{"formula": "Rh6Os3NbTa2", "sg": "C2/m, #12", "xc": "optPBE-vdW", "V/N [Å3/atom]": 15.0}
{"formula": "TiHf3CN3", "sg": "Pmm2, #25", "xc": "PBEsol", "remark": "doubtful: the k-mesh, or the interpolation on it, may be too coarse", "density of states N(E) averaged over approximately E_F ± 0.2 eV [states/eV per atom]": 0.319}
{"formula": "Sc2HfIr2", "sg": "P-3m1", "xc": "TM", "V/N [Å3/atom]": 19.5}
{"formula": "InCdSc2", "sg": "Fm-3m, #225", "xc": "PBEsol", "lowest zone-center optical phonon frequency (negative if imaginary) [1/cm]": 115.5}
{"formula": "Ag4RuCuSc4", "sg": "Cmmm, #65", "xc": "N12", "V/N [Å3/atom]": 17.6}
{"formula": "CaScTiPt2", "sg": "I-4m2", "xc": "PET-OMAD-S (machine-learned potential)", "B_0 [GPa]": 102}
{"formula": "Ba3Lu2O7", "sg": "I4/mmm", "case": "-1% biaxial strain in the (110) plane", "xc": "MACE-MPA-0 (machine-learned potential)", "remark": "without LO-TO splitting", "highest phonon wavenumber at q = 0 (without LO–TO splitting) [1/cm]": 542}
{"formula": "CuAuLaCa", "sg": "P3m1, #156", "xc": "HSE03+SOC", "density of states N(E) averaged over approximately E_F ± 0.2 eV [states/eV per atom]": 0.760, "average Fermi velocity [10⁵ m/s]": 3.258}